{"compound": "Ti-doped polar orthorhombic Hf₀.₇₅Zr₀.₂₅O₂ (Pca2₁) with Ti on 3.12% of cation sites", "system": "all stresses relaxed to zero, one SQS model Hf₂₃Zr₈TiO₆₄, homogeneous (not domain-wall) switching with polar and spacer layers swapped", "method": "GGA-PBEsol", "remark": "not checked against measurements", "end-point energy difference of the switching path (final minus initial) at fixed dopant arrangement [meV per formula unit]": -0.5, "ferroelectric polarization Ps along c, half of the total reversal 2P_s [μC cm⁻²]": 54.5}
{"compound": "regular Si-N bond near the interface of Si₃N₄ on the polar faces of Al₀.₂₅Ga₀.₇₅N", "system": "1.1 Å into the amorphous Si3N4 from interface 2, the N face, (000-1), of Al0.25Ga0.75N against Si3N4, total charge 0, reaction: Si-N + H2O → Si-OH + H-N", "method": "HISS", "remark": "one path at one site in one model; the bonds that change differ from those named; an end point may not be fully relaxed; may include a change elsewhere in the stack; the path dips below its end; not checked against measurements", "ΔE_rxn [eV]": -0.46}
{"compound": "cadmium telluride (CdTe)", "space_group": "F-43m", "system": "under (001)[100] shear, all other stress components relaxed", "method": "r²SCAN", "bond distance r_Cd–Te (bond with the largest elongation, shear strain 27.4%) [Å]": 2.922, "bond distance r_Cd–Te (bond with the largest elongation, shear strain 28%) [Å]": 2.918}
{"compound": "the gas-phase protolysis AlH(CH3)2 + H2O2 → AlH(CH3)(OOH) + CH4", "method": "PW6B95-D3(BJ)//ωB97X-D3(BJ)", "remark": "the same calculation in ωB97M-V missed its lab check on activation energies", "enthalpy barrier at 298 K with respect to the free reactants on the singlet potential energy surface [kJ mol⁻¹]": -8.1}
{"compound": "complex of one oxygen vacancy and 2 hydrogen atoms near the interface of orthorhombic-phase Hf₀.₅Zr₀.₅O₂(100) on amorphous SiO₂", "system": "d = 1.8 Å from interface 1, in the o-Hf₀.₅Zr₀.₅O₂ region", "method": "HSE", "remark": "one site in one model; shallow levels aren't counted; the passivant doesn't stay bonded at the defect; the defect moves or rebonds away from this site", "stable charge state with the Fermi level at the VBM of orthorhombic Hf₀.₅Zr₀.₅O₂ [e]": 4, "stable charge state with the Fermi level at the CBM of orthorhombic Hf₀.₅Zr₀.₅O₂ [e]": -2}
{"compound": "otherwise clean Si₀.₅Ge₀.₅(001)-(2×1) strained to the Si lattice constant (−2.0%)", "system": "reaction Ge2H5* → GeH2* + GeH3* (decomposition of an adsorbed fragment; the group's GeH3 moves to a surface Si atom that is three or more bonds from its site, and its Ge atom bonds to a surface Ge atom that is two bonds from its site) at the two atoms of one dimer (Si-Ge2H5 and Si-H), in-plane supercell area 2.36 nm²", "method": "RPBE//r²SCAN+rVV10", "remark": "r2SCAN+rVV10 missed its lab check on barriers; a bare dimer is flat rather than buckled in some state; a state with two lone dangling bonds may have a lower, spin-polarized form; one random arrangement of the alloy; other bonds change too; the forward barrier counts from a state in which a bond has already changed; the surface rearranged as it relaxed", "Ea (relative to the path's starting point) [eV]": 1.44, "Eb,rev from an intermediate state [eV]": 0.57}
{"compound": "amorphous In-Ga oxide (In:Ga = 1:2)", "system": "Ga atom (bonded to 5 O and 1 H; to 5 O without the defect; 2.11 Å from the defect) at an O vacancy with one H 4.3 Å away (charge +1; as H on metal; the missing O was bonded to 1 In and 2 Ga; the metals nearest to the vacant site are Ga at 1.9 Å, In at 2.0 Å, Ga at 2.3 Å, In at 2.9 Å and Ga at 3.5 Å)", "method": "r²SCAN", "remark": "such values missed their lab check; a learned potential made the glass", "C_Q(⁷¹Ga) [MHz]": -20.0, "asymmetry ηQ of the quadrupole coupling tensor": 0.71}
{"compound": "Ni(CH2CHCH2)Cp adsorbed on Al/Ni-terminated NiAl(110) precovered with 3.0 (Cp) per nm²", "system": "slab cell with a surface area of 1.64 nm²", "method": "rev-vdW-DF2", "longest intra-adsorbate Ni-C bond length [Å]": 2.15, "d_max(C-C) within the adsorbate [Å]": 1.45}
{"compound": "the reactant complex of the gas-phase oxidative addition CoCl2 + CH3OH → CoH(CH3O)Cl2", "system": "quartet", "method": "ωB97X-D3(BJ)", "entropy difference ΔS vs. free reactants (298 K, 1 bar) [J/(mol K)]": -120.3, "sum of Hirshfeld charges on the atoms of the first reactant [e]": -0.23, "fragment spin population of reactant 1": 2.94}
{"compound": "extra Ni in BPSG doped at 3 B and 2 P per 14 Si", "system": "net charge +1, mean of the cells", "method": "r²SCAN", "remark": "the glass is a bond-switching model", "Bader net charge qB of Ni at the initial site of the migration path [e]": 0.79, "net spin moment at the initial site of the migration path [μ_B]": 1, "shortest interatomic distance to Ni in the initial state of migration [Å]": 1.91, "lattice strain energy of the amorphous network before the migration jump [eV]": 0.51}
{"compound": "a-InGaZnO (In:Ga:Zn = 1:2:1)", "system": "O atom (bonded to 1 In, 2 Ga and 1 Zn; 3.28 Å from the defect) at an O vacancy (charge 0; the missing O was bonded to 2 In, 1 Ga and 1 Zn; nearest metals Zn at 1.7 Å, In at 2.1 Å, In at 2.1 Å, Ga at 2.5 Å and In at 3.3 Å)", "method": "LAK on r²SCAN geometries", "remark": "such values missed their lab check; a learned potential made the glass", "NQCC C_Q for ¹⁷O [MHz]": -2.01}
{"compound": "beta-gallium oxide", "system": "complex of a lithium-for-gallium substitution and an oxygen vacancy defect, charge +1, spin 1/2, on the Ga site with 4 O at a mean 1.84 Å and the O site with 3 Ga at a mean 1.91 Å, about C1 symmetry, nucleus: O with 3 Ga at 1.86 to 2.01 Å, 2.53 Å from the atom with the most spin", "method": "r²SCAN on HSE06 geometries", "e²qQ/h for ¹⁷O [MHz]": 2.45, "spin density integrated over the atom's Voronoi cell [electrons]": 0.166}
{"compound": "H/Ge(111) at 1 ML coverage (one H atop each surface Ge)", "system": "band of the rock of CH3 bonded to N (the 2nd highest in wavenumber of 3 such; 3 modes per cell) at the reacting site after the step Ge-H* + Hf(NMe2)4 → Ge-Hf(NMe2)3* + HNMe2, 1.2 nm² per periodic cell", "method": "rev-vdW-DF2", "remark": "not checked against measurements; the product may have lower forms", "per-cell infrared absorption intensity for light polarized normal to the surface [km/mol]": 5.9}
{"compound": "single-layer α-In₂Se₃-structured AlGaTe₃ with atomic planes Te/Al/Te/Ga/Te from the bottom up", "system": "reversed form (fourfold metal above) on the polar form's lattice, polar form being the one with its fourfold metal below", "method": "DFT-LDA", "remark": "not checked against measurements; the polar form is unstable", "energy of the valence band top measured from the vacuum level above [eV]": -4.494, "conduction-band minimum (CBM) measured from the upper-surface vacuum level [eV]": -3.886}
{"compound": "Si on Ga's site with added H near the interface of Al2O3 on GaN(0001)", "system": "interface 1 (Al₂O₃ on Ga-polar GaN(0001)), 6.1 Å into the GaN", "method": "HSE", "remark": "one site in one model; not checked against measurements", "binding energy (positive if bound) relative to interstitial H 5.1 Å into the GaN, Fermi level at the CBM of GaN [eV]": 0.56}
{"compound": "gas-phase protolysis MoCp2Cl2 + HI → MoCp2ClI + HCl", "method": "PBE0-D3(BJ)//ωB97X-D3(BJ)", "remark": "the same calculation in ωB97M-V missed its lab check on transition metals' reaction enthalpies", "H(products) − H(reactants) at 298 K [kJ mol⁻¹]": -26.6}
{"compound": "LiF(100)", "system": "ligand transfer F* + B(CH3)3 → CH3* + BF(CH3)2, which hands CH3 to a top Li atom (originally bonded to 5 F), 1.18 nm² cell", "method": "r²SCAN+rVV10", "remark": "the ligand ends on another atom", "C–Li interatomic distance in the final state for the intended bonding pair [Å]": 4.58}
{"compound": "hexagonal boron nitride", "system": "complex of a beryllium-for-boron substitution and a beryllium-for-boron substitution, at the measured lattice, charge 0, spin 1, about C1 symmetry, nucleus: N with 1 B at 1.42 Å and 2 Be at 1.59 to 1.60 Å, with the most spin", "method": "r²SCAN on HSE06 geometries", "¹⁴N quadrupole coupling constant e²qQ/h [MHz]": 5.36, "spin density integrated over the atom's Voronoi cell [electrons]": 0.684}
{"compound": "Si-O acid hydrolysis step in wet etching of Ga silicate with aqueous H₃O⁺ (cluster model Si(OH)₃-OGa(OH)₂(H₂O))", "system": "associative pathway, 3 additional explicit waters, etchant concentration 1 mol/L", "method": "ωB97M-V/SMD//B3LYP-D4", "remark": "this method missed its lab check; includes the metal's uptake of water; the metal may hold too few waters; forms with a further bridge, which can be much lower, were left out", "electronic energy of the product complex relative to the isolated reactants [kJ mol⁻¹]": -78.4}
{"compound": "MgAl2O4 spinel", "space_group": "Fd-3m", "system": "Hf on Mg's site, in the growth that favours it most, with chemical potentials relative to the elements of -0.85 eV for Hf and -0.96 eV for Mg", "method": "r²SCAN with HSE06 band edges", "remark": "not checked against measurements", "formation energy E_f of the defect with charge -1 for a Fermi level at the top of the valence band [eV]": 12.16, "formation energy E_f of the defect with charge -2 for a Fermi level at the top of the valence band [eV]": 19.63}
{"compound": "pristine ZrN(100)", "system": "ordered monolayer of the thiol C10H5F17S (R-SH → RS* + ½ H2, R = 1H,1H,2H,2H-perfluorodecyl), areal density 2.73 nm⁻², 2-molecule supercell", "method": "rev-vdW-DF2", "remark": "this kind of calculation missed its lab check; such changes were mostly too negative", "work function shift ΔΦ on coating [eV]": 1.00}
{"compound": "N vacancy with added H near the Al₂SiO₅/GaN(0001) interface", "system": "interface 2 (Al₂SiO₅ on N-polar GaN(000-1)), 0.8 Å into the GaN", "method": "HISS", "remark": "one site in one model; includes a wider rearrangement of the stack; not checked against measurements", "Eb(H) at constant q = +1 (vs. free H atom, Eb > 0 means bound) [eV]": 1.39}
{"compound": "decomposition of surface-bound CH₂CH to surface-bound C₂H₂ and hydrogen adatom on Ir(100)", "method": "rev-vdW-DF2", "remark": "not checked against measurements", "reaction energy for separately adsorbed reactants and products [eV]": -0.76}
{"compound": "Ta2C", "space_group": "P-3m1", "system": "interstitial Re", "method": "optB86b-vdW on r²SCAN geometries", "remark": "not checked against measurements", "solution energy of Re relative to bulk Re [eV]": 7.09}
{"compound": "gas-phase dissociative electron attachment e⁻ + Cu(acac)(thf) → Cu(acac)⁻ + THF", "system": "acac: acetylacetonato, thf: tetrahydrofuran", "method": "B2GP-PLYP-D3(BJ)//ωB97X-D3(BJ)", "remark": "not checked against measurements", "thermochemical onset at 0 K [eV]": 0.68}
{"compound": "non-crystalline In-Zn oxide of metal composition In:Zn = 1:3", "system": "O atom (bonded to 2 In and 1 Zn; 2.90 Å from the defect) at an O vacancy holding one H (charge +1; as H on metal; the missing O was bonded to 4 Zn; nearest metals Zn at 1.9 Å, Zn at 2.0 Å, Zn at 2.1 Å, Zn at 2.7 Å and Zn at 3.4 Å)", "method": "r²SCAN", "remark": "not checked against measurements; a learned potential made the glass; without the cell's charged background, about 0.2 eV higher per unit of positive charge; with the core hole its sign may differ", "initial-state oxygen 1s core-electron binding energy minus its mean value in the film without defects [eV]": -0.17, "initial-state contribution to the O 1s binding energy shift, referenced to the same atom with no defect present [eV]": 0.05}
{"compound": "non-crystalline In-Zn oxide of metal composition In:Zn = 5:1", "system": "Zn atom (bonded to 4 O; 3.99 Å from the defect) at an O vacancy (charge 0; the missing O was bonded to 3 In and 1 Zn; nearest metals In at 2.0 Å, In at 2.2 Å, In at 2.5 Å, Zn at 3.3 Å and In at 3.5 Å)", "method": "LAK on r²SCAN geometries", "remark": "such values missed their lab check; a learned potential made the glass; it may ionize in a larger cell", "C_Q(⁶⁷Zn) [MHz]": 25.0}
{"compound": "post-reaction complex of the ligand exchange RuCl₄ + AlH(CH₃)₂ → RuHCl₃ + Al(CH₃)₂Cl in the gas phase", "system": "singlet spin state", "method": "ωB97X-D3(BJ)", "remark": "spin-contaminated", "length of the Ru–Cl bond that is cleaved in the reaction [Å]": 2.40, "bond order (Mayer) of the Ru–Cl bond broken on going from reactants to products": 0.61, "length of the Al–H bond that is cleaved in the reaction [Å]": 3.27, "bond order (Mayer) of the Al–H bond broken on going from reactants to products": 0.00, "Ru–H separation for the bond created by the reaction [Å]": 1.52, "bond order (Mayer) of the Ru–H bond formed on going from reactants to products": 0.95}
{"compound": "amorphous InGaZnO4 (cooled at 3 K/ps)", "system": "O atom (bonded to 3 In and 1 Zn; 2.66 Å from the defect) at an O vacancy with one H 4.4 Å away (charge +1; as H on metal; the missing O was bonded to 2 Ga and 1 Zn; the metals nearest to the vacant site are Ga at 1.8 Å, Ga at 2.0 Å, Zn at 2.7 Å, Zn at 2.9 Å and Zn at 3.2 Å)", "method": "r²SCAN", "remark": "such values missed their lab check; a learned potential made the glass", "NQCC C_Q for ¹⁷O [MHz]": -1.46, "asymmetry ηQ of the quadrupole coupling tensor": 0.47}
{"compound": "the gas-phase dissociation PCl2(NiPr2)⁺ → PCl(NiPr2)⁺ + Cl", "method": "ωB97M-V//ωB97X-D3(BJ)", "remark": "not checked against measurements; the ion is at best metastable", "D(0 K) [eV]": 1.47}
{"compound": "nickel disilicide (NiSi₂)", "space_group": "Fm-3m", "system": "Hf impurity, chemical potentials bounded by the elemental phases or spontaneous vacancy formation, competing compounds not considered", "method": "r²SCAN", "remark": "this method missed its lab check; this route is in doubt", "Q (V_Ni mechanism, equilibrium, Ni-rich, from the most stable site) [eV]": 6.36, "Q (V_Ni mechanism, equilibrium, Si-rich, from the most stable site) [eV]": 5.52}
{"compound": "aluminum arsenide (AlAs)", "space_group": "F-43m", "system": "recoil event initiated on the aluminum sublattice, primary knock-on atom with 4 bonds to As, given 29.7 eV of kinetic energy along [-1 0.15 0.55], 46° from head-on with a bonded neighbor, aimed 1.1 Å wide of the As atom 4.6 Å ahead, one 144-atom simulation at 0 K", "method": "PBEsol on r²SCAN geometries", "remark": "not checked against measurements", "stored energy E_stored of the displacement damage after structural relaxation [eV]": 9.91}